Calculated properties

| formula | case | theory | remark | result |
|---|---|---|---|---|
| gaseous ZrCpCl2 | name: dichloro(cyclopentadienyl)zirconium | r2SCAN-D4//ωB97X-D3(BJ) | not checked against measurements; a ground state's spin is unsure | adiabatic electron affinity 0.98 eV; anion vertical detachment energy 1.21 eV |
| gaseous GaH3(NHMe2) | name: (dimethylamine)trihydridogallium | PBE0-D3(BJ)//ωB97X-D3(BJ) | not checked against measurements; the ion is at best metastable; a dipole-bound anion wouldn't show in this basis | adiabatic electron affinity (the anion is in loosely held pieces) -0.39 eV |
| gaseous SiF2ClI | name: chlorodifluoroiodosilane | CCSD(T)//ωB97X-D3(BJ) | not checked against measurements | adiabatic electron affinity 0.90 eV; anion vertical detachment energy 2.64 eV |
| gaseous SiH3(OCH2CF3) | name: (2,2,2-trifluoroethoxy)silane | PBE0-D3(BJ)//ωB97X-D3(BJ) | not checked against measurements; the ion is at best metastable | adiabatic electron affinity -0.52 eV; anion vertical detachment energy 1.26 eV |